Calculated properties

Ru₂Mn in P3̄m1, on the lattice of Fe2Mn / PBEsol / density of states N(E) averaged over approximately E_F ± 0.2 eV: 1.285 states/eV per atom / ⟨v_F⟩: 3.423 10⁵ m/s / spin polarization near the Fermi level: 41.21 % / largest single-site spin moment (m_max): 1.375 Bohr magnetons / MCA energy (positive for easy-axis anisotropy): -0.080 meV atom⁻¹ / uniaxial magnetocrystalline anisotropy constant K_u (positive for easy axis): -1.201 MJ/m³
Ba₃CaSn₂O₈ in P3̄m1 / r2SCAN0 / calculated minimum direct band gap: 5.677 eV
Y4CuZnGa2 in R-3m / PBEsol / volume per atom: 21.6 Å³ per atom
Zn₃Hg₂S₄Se in I4̄m2 / r2SCAN / volume per atom: 22.6 Å³ per atom
Rh2Al3 in Fddd / r2SCAN / density of states N(E) averaged over approximately E_F ± 0.2 eV: 0.253 states/eV per atom / energy per atom referenced to the I4/mmm structure: 32.24 meV atom⁻¹
NbOBrI2 in C2/m, -1% biaxial strain in the (010) plane / MACE-MPA-0+D3(BJ) (machine-learned potential) / volume per atom: 29.0 Å³ per atom
Hg₂Cd₃Te₅ in R3m / SOGGA / ΔH_f: -0.24 eV per atom
Nb₅Ta₄Co in P4/mmm / r2SCAN / ΔH_f: 0.02 eV per atom